Simulation summary

Q: What does hybrid DFT (HSE06) give for Ta₂RuNiSn₂ (I4̄2d)?
A: The computed minimum direct band gap is 0.982 eV.

Q: What does hybrid DFT (HSE06) give for Sn₂BiSbTe₅(010) surface (Cm) (12.4 Å thick)?
A: The computed minimum direct band gap is 1.039 eV.

Task: estimate the hybrid DFT (HSE06) result for In₃Al₂As₄Sb(010) surface (Imm2) (8.5 Å thick).
Answer: computed minimum direct band gap 1.379 eV

Task: estimate the sX-LDA result for GaAlBAs₃(010) surface (Cm) (7.5 Å thick).
Answer: computed minimum direct band gap 1.062 eV

Q: What does rev-vdW-DF2 give for ordered GeSe₀.₅Te₀.₅(010) surface (Cm) (10.1 Å thick)?
A: The computed minimum direct band gap is 0.859 eV.

Q: What does hybrid DFT (HSE06) give for FeSbSe(010) surface (P2₁/c) (6.0 Å thick)?
A: The computed minimum direct band gap is 1.204 eV.

Task: estimate the hybrid DFT (HSE06) result for Ga₄AlP₄As (I4̄m2).
Answer: computed minimum direct band gap 2.110 eV

Task: estimate the hybrid DFT (HSE06) result for a film with its surfaces parallel to the (010) planes of SrYAuSe₃ (around 8 Å in thickness, indices relative to the ordered structure's axes).
Answer: computed minimum direct band gap 2.721 eV

Experimentally, bulk CdBr2 (R-3m) has a band gap of 4.5 eV.
Task: estimate the evGW0@PBEsol result for a two-dimensional crystal of CdBr₂ (P6₃mc) (thickness 1 layer).
Answer: computed minimum direct band gap 5.991 eV

Q: What does HISS give for In₅NP₂As₂(010) surface (Cm) (4.1 Å thick)?
A: The computed minimum direct band gap is 2.670 eV.

Task: estimate the HISS+SOC result for MgPb₃S₂Se₂(112̄0) surface (R3m) (8.2 Å thick).
Answer: computed minimum direct band gap 2.036 eV

Q: What does DFT (r2SCAN) give for Cd3Zn2SeTe4 (Imm2)?
A: The computed minimum direct band gap is 1.161 eV.